When the (010) surface of Hf3NbCN2 (Imm2) (4.5 Å film) is calculated with vdW-DF-cx, the density of states within about 0.2 eV of the Fermi level is 0.437 states/eV per atom.
We ran PBEsol on a Na atom occupying a Ti lattice site in NiAs-type titanium(II) selenide (substituted fraction x = 1/18) and found that its substitution energy is 1.22 eV.